Within rev-vdW-DF2//r²SCAN+rVV10, the etch step *Al + *NH2 + HCl(g) → *Al-Cl + NH3(g) (HCl turning NH2 into NH3; once the site has reacted with 1 HCl) on (101̄0) surface of AlN with one NH₂ bonded to each outermost aluminum atom and one H to each outermost nitrogen atom (computational cell spanning 0.93 nm² in the surface plane) (remark: not checked against measurements; includes the relief of any strain from the step before; no saddle was found) is found to have an activation energy Ea with respect to the adsorbed reactant state of 2.91 eV. Within HSE06, a Ga vacancy near the Si₃N₄/Al₀.₂₅Ga₀.₇₅N interface, polar faces (d = 5.8 Å from interface 1 on the Al₀.₂₅Ga₀.₇₅N side, metal-polar Al₀.₂₅Ga₀.₇₅N (0001) contacting Si₃N₄, 4×N coordination) (remark: one site in one model; a metastable level; the defect moves or rebonds away from this site; this method missed its lab check; includes rebonding) is found to have an ε_vert(+1→0) − E_VBM(Al₀.₂₅Ga₀.₇₅N) of 2.82 eV, a relaxation energy after the vertical transition from charge +1 to 0 of 1.83 eV and a configuration-coordinate difference ΔQ between the +1 and 0 charge states of 10.7 amu^½ Å. An O atom (bonded to 1 In and 2 Ga; 3.39 Å from the defect) at an O vacancy holding one H (charge -1; as H on metal; the missing O was bonded to 1 In, 2 Ga and 1 Zn; nearest metals Ga at 1.7 Å, Zn at 2.1 Å, In at 2.3 Å, Ga at 2.6 Å and Ga at 3.4 Å) in amorphous multicomponent oxide with In, Ga and Zn cations in a mole ratio of 1:4:1 was studied in r²SCAN (remark: such values missed their lab check; a learned potential made the glass; metals trap two of the electrons, and in HSE06 such forms are almost never as stable as charge +1; includes a lasting rearrangement of the glass), where its ¹⁷O C_Q equals 5.20 MHz and its quadrupolar asymmetry parameter ηQ equals 0.68. An In atom (bonded to 5 O at 2.07 to 2.20 Å) in amorphous multicomponent oxide with In, Ga and Zn cations in a mole ratio of 5:1:3 (defect-free quenched configuration #5) was studied in LAK on r²SCAN geometries (remark: such values missed their lab check, which had only other elements; a learned potential made the glass), where its ¹¹⁵In quadrupole coupling C_Q (eQV_zz/h) equals -171 MHz.